Formula, Space group, Functional, Result
InGa4As5, I-4m2, GFN1-xTB (tight binding), elastic stiffness constant C44 29.27 GPa; Hill-averaged Poisson ratio 0.314; empirically estimated Vickers hardness 3.789 GPa; longitudinal acoustic velocity (polycrystalline average) 4.194 km s⁻¹; isotropic aggregate VS 2.184 km s⁻¹; θD from elastic constants 251.4 K
AlLu, Pm-3m, DFT (PBEsol), elastic stiffness constant C44 80.20 GPa; Hill-averaged Poisson ratio 0.270
In₂NTi₂, R-3m, MACE-MPA-0 (machine-learned potential), elastic stiffness constant C44 38.59 GPa; Hill-averaged Poisson ratio 0.298; longitudinal acoustic velocity (polycrystalline average) 5.370 km s⁻¹; isotropic aggregate VS 2.880 km s⁻¹; θD from elastic constants 375.4 K
CuKNa₄O₂Se, P4/mmm, MACE-MPA-0+D3(BJ) (machine-learned potential), elastic stiffness constant C44 5.98 GPa; Hill-averaged Poisson ratio 0.294; longitudinal acoustic velocity (polycrystalline average) 4.226 km s⁻¹; isotropic aggregate VS 2.283 km s⁻¹; θD from elastic constants 276.0 K
MgHgS2, R-3m, DFT (PBEsol), elastic stiffness constant C44 -0.59 GPa
AgAl₂NiTi₂, P-6m2, SevenNet-l3i5 (machine-learned potential), elastic stiffness constant C44 43.97 GPa; Hill-averaged Poisson ratio 0.347; longitudinal acoustic velocity (polycrystalline average) 5.515 km s⁻¹; isotropic aggregate VS 2.669 km s⁻¹; θD from elastic constants 359.7 K
HfSiTi, I4/mmm, PET-MAD-S 1.6 (machine-learned potential), elastic stiffness constant C44 74.25 GPa; Hill-averaged Poisson ratio 0.283
Pt₂RhZn, P4/mmm, PET-MAD-S 1.6 (machine-learned potential), elastic stiffness constant C44 100.8 GPa; Hill-averaged Poisson ratio 0.339; longitudinal acoustic velocity (polycrystalline average) 4.426 km s⁻¹; isotropic aggregate VS 2.184 km s⁻¹; θD from elastic constants 300.1 K
BeCsP, P4/nmm, PET-OMat-S+D3(BJ) (machine-learned potential), elastic stiffness constant C44 18.52 GPa; Hill-averaged Poisson ratio 0.179; longitudinal acoustic velocity (polycrystalline average) 3.519 km s⁻¹; isotropic aggregate VS 2.200 km s⁻¹; θD from elastic constants 252.8 K
CoIrNbSi₂, I-4m2, HSE06 hybrid DFT, elastic stiffness constant C44 80.92 GPa; Hill-averaged Poisson ratio 0.301; longitudinal acoustic velocity (polycrystalline average) 6.273 km s⁻¹; isotropic aggregate VS 3.346 km s⁻¹; θD from elastic constants 465.2 K
AuLa₂Sr, P4mm, PET-OMat-S (machine-learned potential), elastic stiffness constant C44 17.52 GPa; Hill-averaged Poisson ratio 0.242; longitudinal acoustic velocity (polycrystalline average) 2.591 km s⁻¹; isotropic aggregate VS 1.511 km s⁻¹; θD from elastic constants 153.2 K
W3Rh2Pt, P4/mmm, SevenNet-0 (machine-learned potential), elastic stiffness constant C44 79.10 GPa; Hill-averaged Poisson ratio 0.427; longitudinal acoustic velocity (polycrystalline average) 5.047 km s⁻¹; isotropic aggregate VS 1.798 km s⁻¹; θD from elastic constants 245.2 K
GaIn₃NSb₃, R3m, PET-MAD-S 1.6 (machine-learned potential), elastic stiffness constant C44 19.29 GPa; Hill-averaged Poisson ratio 0.348; empirically estimated Vickers hardness 2.606 GPa; longitudinal acoustic velocity (polycrystalline average) 3.559 km s⁻¹; isotropic aggregate VS 1.718 km s⁻¹; θD from elastic constants 189.0 K
ordered Cd₀.₂₅Zn₀.₇₅S₀.₅Te₀.₅, R3m, PET-OMAD-S+D3(BJ) (machine-learned potential), elastic stiffness constant C44 12.50 GPa; Hill-averaged Poisson ratio 0.358; longitudinal acoustic velocity (polycrystalline average) 3.927 km s⁻¹; isotropic aggregate VS 1.849 km s⁻¹; θD from elastic constants 215.1 K
CuIr₃Y₂, R-3m, MACE-MPA-0 (machine-learned potential), elastic stiffness constant C44 42.90 GPa; Hill-averaged Poisson ratio 0.353; longitudinal acoustic velocity (polycrystalline average) 4.324 km s⁻¹; isotropic aggregate VS 2.061 km s⁻¹; θD from elastic constants 264.1 K
ZrAuCu, P-6m2, EAM (force field), elastic stiffness constant C44 19.00 GPa; Hill-averaged Poisson ratio 0.403; longitudinal acoustic velocity (polycrystalline average) 3.734 km s⁻¹; isotropic aggregate VS 1.507 km s⁻¹; θD from elastic constants 194.8 K